Computed values

tetragonal tin monoxide, ultrathin sheet, 4L
functional: DFT-LDA
electron affinity: 4.07 eV
observed: SnO (P4/nmm): electron affinity 3.8 eV (printed film about 4 nm thick, UPS)

CaMgF4 (P4/mmm)
functional: PET-MAD-S 1.6 (machine-learned potential)
volume: 11.7 Å³/atom

(11-20)-oriented TiAl4 surface (R-3m, #166), slab thickness = 5.9 Å
functional: DFT (PBE)
remark: doubtful
density of states within about 0.2 eV of the Fermi level: 0.712 states/eV per atom

KNaTaNbO6 (F-43m)
functional: DFT (PBEsol)
remark: doubtful
hole mass (harmonic mean over directions): 1.468 m_e